Calculated properties

| compound | symmetry | theory | result |
|---|---|---|---|
| orthorhombic BiPdO2Br | Cmcm, #63 | r2SCANh | computed min. direct gap 2.27 eV; crystallographic density D_x 7.62 g/cm3; decomposition energy (negative if stable) 131 meV atom⁻¹ |
| hexagonal ordered Cs0.5K0.5ScI3 | P-6, #174 | r2SCAN+rVV10 | crystallographic density D_x 4.40 g/cm3; decomposition energy (negative if stable) 19 meV atom⁻¹; cohesive energy of the solid 3.34 eV atom⁻¹; electronic DOS g(E_F) 0.37 per eV per atom |
| tetragonal ScGeTe | P4/nmm, #129 | PBE | decomposition energy (negative if stable) 81 meV atom⁻¹ |
| RbAuI2 | I4/mcm | HSE06 | computed energy band gap 3.88 eV |